Computed values

r²SCAN predicts that BaGaPbH (P3m1, no. 156) has a net magnetization of 0.0 μB/atom.
PBE0 gives RbF3 (I4/mcm) a calculated E_g of 5.5 eV.
PBE predicts that La2Ni5B4 (C2/m, no. 12) has a theoretical density of 7.22 g/cc, a decomposition energy ΔE_d (compound minus competing phases) of 0 meV per atom, a cohesion energy of 5.68 eV atom⁻¹ and a DOS at the Fermi level of 0.46 per eV per atom.
r²SCAN gives SiAs2S5 (C2) a heat of formation of -0.4 eV atom⁻¹.
r²SCAN gives La3Fe5O12 (R3, no. 146) a maximum atomic magnetic moment μ_max of 3.85 Bohr magnetons, a μ_0M of 0.25 T and an energy change from FM to the most stable non-FM ordering of -290 meV per magnetic atom.
r²SCAN gives Ti3Pt3ZnSb2 (P3m1) a heat of formation of -0.8 eV atom⁻¹.
HSE06 predicts that Na2BeH4 (Fddd, no. 70) has a calculated E_g of 6.0 eV.
r²SCAN predicts that Li2MgGe (F-43m, no. 216) has a theoretical density of 2.80 g/cc, a decomposition energy ΔE_d (compound minus competing phases) of 10 meV per atom and a cohesion energy of 2.56 eV atom⁻¹.